{"compound": "reaction Mo((CH3)3CN)* → Mo* + (CH3)3CN* on Mo(110) precovered with 10.7 O per nm²", "system": "1.12 nm² cell", "method": "harmonic transition-state theory on RPBE//rev-vdW-DF2", "remark": "the layer rearranges into a higher form than its reference, and a lower one may exist; the layer has a lower arrangement that the search missed; no saddle, and the path may rise further", "log10 of the forward rate coefficient in s⁻¹ at 200 °C": 6.5, "log10 of the forward rate coefficient in s⁻¹ at 300 °C": 7.4, "log10 of the forward rate coefficient in s⁻¹ at 400 °C": 8.1}
{"compound": "elementary step CH₃CH₂CH₂C* + * → CH₃CH₂CHC* + H* on Ru(101̄5)", "method": "harmonic transition-state theory on r2SCAN+rVV10//rev-vdW-DF2", "remark": "the same calculation in rev-vdW-DF2 missed its lab check on barriers", "log10 of the forward rate coefficient in s⁻¹ at 200 °C": 9.3, "log10 of the forward rate coefficient in s⁻¹ at 300 °C": 9.9, "log10 of the forward rate coefficient in s⁻¹ at 400 °C": 10.4, "common logarithm of the rate constant of the back reaction in s⁻¹ per site, at 300 °C and unit coverages": 5.2}